First-principles data

TiNiGeSi (space group Pmn2$_{1}$, orthorhombic) by vdW-DF-cx -> mean density of states in a window of roughly ±0.2 eV centred on E$_{F}$ 0.311 states/eV per atom
Nb$_{8}$Ge (space group Fmmm, orthorhombic) by MS-B86bl -> mean density of states in a window of roughly ±0.2 eV centred on E$_{F}$ 0.931 states/eV per atom
LaCuZnGa$_{2}$(100) slab (space group I$\bar{4}$m2, tetragonal), 8.5 Å film by DFT (PBEsol) -> mean density of states in a window of roughly ±0.2 eV centred on E$_{F}$ 0.683 states/eV per atom
UVC$_{2}$(100) slab (space group Pnma, orthorhombic), 5.5 Å film by DFT (PBEsol) -> mean density of states in a window of roughly ±0.2 eV centred on E$_{F}$ 1.235 states/eV per atom, spin polarization P close to the Fermi level 19.37 %
CaCu$_{4}$Zn$_{2}$, (101) film, about 8 Å thick (on the ordered crystal's own axes), with Mn for the outermost Cu by DFT (PBEsol) -> mean density of states in a window of roughly ±0.2 eV centred on E$_{F}$ 0.630 states/eV per atom, spin polarization P close to the Fermi level -42.19 %, largest local magnetic moment (spin contribution) 3.656 μB
NbVMo2 (space group Fm-3m), (110) surface, 8.8 Å film by HISS+SOC -> mean density of states in a window of roughly ±0.2 eV centred on E$_{F}$ 0.634 states/eV per atom
HfTi$_{4}$MoN$_{6}$(100) slab (space group C2/m, monoclinic), 9.1 Å film by HSE06 hybrid DFT -> mean density of states in a window of roughly ±0.2 eV centred on E$_{F}$ 0.229 states/eV per atom
VMn$_{5}$Ga$_{4}$(101) slab (space group P4/mmm, tetragonal), 11.1 Å film by WC (remark: doubtful) -> mean density of states in a window of roughly ±0.2 eV centred on E$_{F}$ 0.698 states/eV per atom, spin polarization P close to the Fermi level -42.89 %, largest local magnetic moment (spin contribution) 3.952 μB